Task: estimate the hybrid DFT (HSE06) result for Li2MgNpS4 (P2/m).
Answer: calculated band gap 2.52 eV

Q: What does hybrid DFT (HSE06) give for YKGeCl6 (P-31c, #163)?
A: The calculated band gap is 5.16 eV.

Task: estimate the hybrid DFT (HSE06) result for the chromium titanium fluoride CrTiF5 (C2/m, #12).
Answer: calculated band gap 3.34 eV

Task: estimate the hybrid DFT (HSE06) result for In5Br3Cl2 (C2/m).
Answer: calculated band gap 1.47 eV

Q: What does DFT (r2SCAN) give for Au12In3Al (P4/mmm)?
A: The calculated band gap is 0.00 eV.

Q: What does hybrid DFT (HSE06) give for Pb6Se5S (C2/m, #12)?
A: The calculated band gap is 0.73 eV.

Q: What does hybrid DFT (HSE06) give for the lanthanum copper cobalt oxide La2CuCoO6 (R-3, #148)?
A: The calculated band gap is 1.61 eV.

Task: estimate the hybrid DFT (HSE06) result for the copper nickel tin oxide CuNiSnO4 (Imma, #74).
Answer: calculated band gap 2.05 eV